Computed values

According to r²SCAN+rVV10, Pb₂Sb₂Te₅ (P3̄m1) has a nearest neighbours (Sb–Te) of 3.01 Å and a nearest neighbours (Pb–Te) of 3.21 Å.
According to DFT (r2SCAN), IrVO₅ (C2/c) has a nearest neighbours (V–O) of 1.70 Å and a nearest neighbours (Ir–O) of 1.84 Å.
According to DFT (r2SCAN), stannite Cu₂CdGeSe₄ (I4̄2m) has a nearest neighbours (Cu–Se) of 2.41 Å, a nearest neighbours (Ge–Se) of 2.41 Å and a nearest neighbours (Cd–Se) of 2.66 Å.
At the r²SCAN+rVV10 level, Rb₃Mg₂Br₇ (Cmmm) shows a nearest neighbours (Mg–Br) of 2.60 Å and a nearest neighbours (Rb–Br) of 3.52 Å.
According to DFT (r2SCAN), Ga₄SnO₈ (C2/m) has a nearest neighbours (Ga–O) of 1.83 Å and a nearest neighbours (Sn–O) of 2.03 Å.
According to DFT (r2SCAN), Ti₅CN₄ (Immm) has a nearest neighbours (Ti–N) of 2.11 Å and a nearest neighbours (Ti–C) of 2.12 Å.
At the r²SCAN+rVV10 level, AuAlTe₂ (Pccm) shows a nearest neighbours (Au–Te) of 2.59 Å and a nearest neighbours (Al–Te) of 2.65 Å.
At the r²SCAN+rVV10 level, Bi3TeS2 (P-3m1) shows a nearest neighbours (Bi–S) of 2.75 Å, a nearest neighbours (Bi–Bi) of 2.99 Å and a nearest neighbours (Bi–Te) of 3.03 Å.